First-principles data

At the ωB97X-D3(BJ) level, the gas-phase reaction Al(CH3CH(CH3)O)(CH3)2 + cyclo[OSiH2OSiH2] → Al(OSiH2OSiH2CH3)(CH3CH(CH3)O)(CH3) (second reactant: a molecular model of a siloxane ring of two Si; surface modeled: silica) (remark: the new group bends back onto the metal, which a surface may not allow) shows a charge on the aluminum centre in the product by Hirshfeld partitioning of 0.57 e and a q_Hirshfeld(Si) at the reaction site in the product of 0.46 e. At the harmonic transition-state theory on rev-vdW-DF2 level, the reaction cyclo[C(C(CH2)2)CH(O)CHC(C)CHCH]* → cyclo[C(C(CH)(CH2))CH(O)CHC(C)CHCH]* + H* on Ru(0001) (remark: this method missed its lab check on barriers) shows a log10 kf(200 °C) in s⁻¹ of 4.8, a log10 kf(300 °C) in s⁻¹ of 6.3, a log10 kf(400 °C) in s⁻¹ of 7.4 and a lg(k_rev/s⁻¹) at 300 °C, site-normalised, unit coverages of 6.9. At the r2SCAN (VASP) level, Ge on P's site at the coherent twin boundary on (111) in GaP in F-43m (a rotation twin, charge -1, relative to its site in the bulk on the polar fault's lower-energy side) (remark: not checked against measurements; uncertain by about 0.005 eV from the potential step across the fault) shows a site energy at 1.2 Å from the fault center toward the cation face (hexagonal stacking) of 0.001 eV, a site energy E_site in cubic (ABC) stacking at a distance of 2.0 Å from the central plane of the fault in the anion-face direction of 0.004 eV, an E_site at d = 4.3 Å from the fault center (cation-face side, cubic layer) of -0.001 eV, a site energy E_site in cubic (ABC) stacking at a distance of 5.1 Å from the central plane of the fault in the anion-face direction of 0.003 eV and an E_site at d = 7.5 Å from the fault center (cation-face side, cubic layer) of 0.000 eV. According to LAK with a full core hole on r2SCAN geometries, an O atom (of a hydroxyl; neighbours In at 2.15 Å (which has 6 O), In at 2.16 Å (5 O), In at 2.64 Å (6 O); H at 0.970 Å; 0.97 Å from the defect) at interstitial H (charge +1; as a hydroxyl; nearest metals In at 2.5 Å, In at 2.6 Å, In at 2.9 Å, In at 3.2 Å and Zn at 3.2 Å) in amorphous InZnO_x (In/Zn = 1/1) (broadened by 1 eV, energy scale aligned to the experimental peak of ZnO) (remark: such values missed their lab check; a learned potential made the glass; includes a lasting rearrangement of the glass) has a photon energy at which the O K-edge absorption cross section first reaches 0.25 Mb of 533.45 eV, an O K-edge XAS intensity-weighted average energy (IWAE, 528–548 eV) of 539.01 eV, an energy of the 1st of 2 peaks in the oxygen K-edge X-ray absorption spectrum of 535.6 eV and an O K-edge XAS peak position (peak 2 of 2) of 541.8 eV. At the rev-vdW-DF2 with HSE06 band edges level, a Ga substitutional on Sb in rhombohedral antimony telluride in #166 (chemical potentials referenced to the elemental phases) (remark: an unsure finite-size correction; not checked against measurements) shows a defect formation energy E^f for a mid-gap Fermi level of -0.19 eV and a lowest-formation-energy charge state at midgap of -2 e. According to r2SCAN-D4//ωB97X-D3(BJ), the gas-phase ion-pair formation e⁻ + W(CO)5(CNMe) → W(CO)5⁺ + CNMe⁻ (as loosely held pieces) + e⁻ (CNMe: methyl isocyanide) (remark: not checked against measurements) has a thermochemical reaction threshold ΔE(0 K) of 10.89 eV. At the DFT-PBEsol level, Pt5ZnP in P4/mmm (r2SCAN structure) shows a G/A (ballistic) across (001) of 0.485 ×10¹⁵ S/m², a G/A (ballistic) across (100) of 0.497 ×10¹⁵ S/m², a G/A (ballistic) across (110) of 0.502 ×10¹⁵ S/m², a G/A (ballistic) across (101) of 0.507 ×10¹⁵ S/m² and a G/A (ballistic) across (111) of 0.511 ×10¹⁵ S/m². According to HISS, oxygen vacancy near the a-HfO₂/a-SiO₂ interface (at a depth of 2.7 Å in amorphous HfO₂ from interface 1, 3-fold coordinated by Hf) (remark: one site in one model; includes a wider rearrangement of the stack; not converged with the cell's size; a lower structure may be missing; the same calculation in HSE06 missed its lab check) has a U_eff = E(q+1) + E(q−1) − 2E(q) at q = +1 of 0.40 eV.